Computed values

Cu3O8ScSr4 (space group P4/mnc); a study of an altermagnet's splitting in HSE06 (with r²SCAN's k-mesh correction) (remark: from a coarse k-mesh); mean altermagnetic splitting in HSE06 0.066 eV
Rb2TcF6 (space group P-3m1); a test of r²SCAN's magnetic order (no splitting calculated); mean altermagnetic splitting in HSE06 0.000 eV
As4BeFe2Na4 (space group I-42m); a study of an altermagnet's splitting in HSE06 (with r²SCAN+rVV10's k-mesh correction) (remark: from a coarse k-mesh); mean altermagnetic splitting in HSE06 0.148 eV
Ag2MgO3 (space group I-4m2); a test of r²SCAN's magnetic order (no splitting calculated); mean altermagnetic splitting in HSE06 0.000 eV
CuF6K2Na elpasolite; a test of r²SCAN's magnetic order (no splitting calculated); mean altermagnetic splitting in HSE06 0.000 eV
K2OsBr6 (space group P21/c); a test of r²SCAN+rVV10's magnetic order (no splitting calculated); mean altermagnetic splitting in HSE06 0.000 eV
MnSO4·H2O (space group C2/c); a test of r²SCAN+U's magnetic order (no splitting calculated); mean altermagnetic splitting in HSE06 0.000 eV
potassium ruthenate(VI) (space group Pnma); a test of r²SCAN's magnetic order (no splitting calculated); mean altermagnetic splitting in HSE06 0.000 eV
Br4CoCs2 (space group Pnma); a test of r²SCAN+U+rVV10's magnetic order (no splitting calculated); mean altermagnetic splitting in HSE06 0.000 eV
Cu2La2O5 (space group P42/m); a test of r²SCAN's magnetic order (no splitting calculated); mean altermagnetic splitting in HSE06 0.000 eV
Fe3O10P2Zn (space group P21/m); a test of r²SCAN+U's magnetic order (no splitting calculated); mean altermagnetic splitting in HSE06 0.000 eV
Mn4STe3 (space group Cmcm); a study of an altermagnet's splitting in HSE06 (with r²SCAN+rVV10's k-mesh correction) (remark: from a coarse k-mesh); mean altermagnetic splitting in HSE06 0.102 eV